Calculated properties

compound	symmetry	system	theory	remark	substitution energy E_sub [eV]
Ag4 Au3 In5	Cm	cadmium replacing indium (Cd_In) (next to 4 Ag, 2 Au and 3 In), 1-in-15 replacement	vdW-DF2	doubtful: it includes the strain energy of another functional's geometry	-0.18
MgCd7Te8	Cm	S substituting for Te (site 3 of 8), 1 in 24	hybrid DFT (HSE06)	doubtful: it includes the strain energy of another functional's geometry	-0.15
C15 NbCr2	Fd-3m	Pt substituting for Nb, 1 in 8	SG4	-	-0.32
Sr4SbP2	I-42d	Ge substituting for Sb, 1 in 4	r2SCAN+rVV10	-	1.68